an O vacancy near the interface of HfO2/SiO2 on Si(001) (model 2) (1.6 Å into the amorphous SiO2 from interface 3, the second interface of SiO2 with HfO2, at a site bonded to 1 Hf + 2 Si) was studied in HSE06 hybrid DFT (remark: one site in one model; one charge is only metastable; the defect moves or rebonds away from this site; not converged with the cell's size; this method missed its lab check), where its transition level above valence band of Si (+2/0) equals -0.29 eV, its transition level below conduction band of Si (+2/0) equals 1.41 eV, its transition level above valence band of amorphous HfO2 (+2/0) equals 2.46 eV, its transition level below conduction band of amorphous HfO2 (+2/0) equals 3.09 eV, its transition level above valence band of amorphous SiO2 (+2/0) equals 3.33 eV and its transition level below conduction band of amorphous SiO2 (+2/0) equals 4.14 eV.
interstitial H near the Al₂O₃/Si(001) interface (0.8 Å into the amorphous Al2O3 from interface 2, the lower (001) face of Si against Al2O3, bonded to 1 O at charge +1, bonded to 1 Si at charge -1) was studied in TASK (remark: one site in one model; one charge is only metastable; its depth differs with its charge; the same calculation in HSE06 missed its lab check), where its transition level above valence band of Si (+1/-1) equals -0.35 eV.